Calculated properties

InAlO3 (Pm-3m) by PBEsol => near-Fermi-level density of states (DOS, window half-width ≈ 0.2 eV) 0.280 states/eV per atom